Simulation summary

## YSn2N3 [I4/mmm]
rev-vdW-DF2 results
calculated band gap: 0.00 eV

## Cs2P2SO5 [Imm2], +2% biaxial strain in the (001) plane
PBEsol results
calculated band gap: 4.09 eV